Simulation summary

compound & symmetry & functional & average nearest-neighbor distance at the 3-coordinate Pb site [Å] \\
\hline
monoclinic MgPbGe2N4 & Cm & GGA-PBEsol & 2.358 \\
monoclinic Na4PbO3 & Cc & r²SCAN & 2.156 \\